Calculated properties

Task: estimate the HISS result for La3Y3InGa2Ge3 [C2] (+3% biaxial strain in the (001) plane).
Answer: atomic volume 27.4 Å³ per atom

Task: estimate the DFT-LDA result for YTeBr [Pmmn].
Answer: calculated VBM–CBM gap 0.99 eV

Q: What does GGA-PBEsol give for TiNb₂Mn₃ [P4/mmm, #123]?
A: The atomic volume is 13.5 Å³ per atom.

Task: estimate the M05-2X result for Al₃PAs₂ [I4̄m2, #119] (biaxially strained by -2% in the (001) plane).
Answer: calculated VBM–CBM gap 4.06 eV